| crystal | symmetry | system | theory | remark | W 4f binding-energy shift from the defect-free crystal in the initial-state approximation (average of 2 atoms 2.4 Å from the defect center) [eV] | Se 3d initial-state CLS (binding-energy scale, perfect-crystal reference) of one atom at a distance of 2.5 Å from the defect centre [eV] | Se 3d binding-energy shift from the defect-free crystal in the initial-state approximation (average of 2 atoms 2.8 Å from the defect center) [eV] | Se 3d binding-energy shift from the defect-free crystal in the initial-state approximation (average of 2 atoms 3.3 Å from the defect center) [eV] | W 4f binding-energy shift from the defect-free crystal in the initial-state approximation (average of 2 atoms 3.5 Å from the defect center) [eV] | Se 3d binding-energy shift from the defect-free crystal in the initial-state approximation (average of 2 atoms 3.5 Å from the defect center) [eV] |
|---|---|---|---|---|---|---|---|---|---|---|
| 2H-tungsten diselenide | No. 194 | defect pair of Nb on the W site and N on the Se site, 2H polytype, experimental lattice constants, charge state 0 | r²SCAN | such values missed their lab check, which had only other elements | 0.01 | -0.38 | -0.25 | -0.28 | -0.08 | -0.08 |